Computed values

| Crystal | System | Method | Remark | Energy of the heaped or upright form less the flat-lying form [eV] |
|---|---|---|---|---|
| Ta_4 on O-terminated TiN(111), O filling every site of the next N layer | unreacted with the surface | PBEsol | the same calculation in r2SCAN+rVV10 missed its lab check; a much lower form may have been missed; a larger cell may hold a lower, longer shape; rests on an intact structure that is metastable against reacting with the surface; an idealized termination; the flat form isn't level | -0.68 |
| a 2-atom Ir cluster on α-cristobalite SiO2(101) with 4.9 Si-CH3 per nm² | unreacted with the surface | rev-vdW-DF2 | the same calculation in r2SCAN+rVV10 missed its lab check; rests on an intact structure that is metastable against reacting with the surface; the flat form isn't level | -0.30 |
| Mg6/H-Si(111), with one H on every top Si atom | unreacted with the surface | HSE06+D3(BJ)//r²SCAN+rVV10 | the same calculation in r2SCAN+rVV10 missed its lab check; a larger cell may hold a lower, longer shape | 0.12 |
| molybdenum cluster (n = 6) on a bare alpha-phase Al₂O₃(0001) substrate | unreacted with the surface | HSE06+D3(BJ)//r²SCAN+rVV10 | the same calculation in r2SCAN+rVV10 missed its lab check; the flat form isn't level | 0.24 |